Calculated properties

AuCu3-type ScIn<sub>3</sub> by r²SCAN (remark: doubtful) → ⟨v<sub>F</sub>⟩ 6.153 10⁵ m/s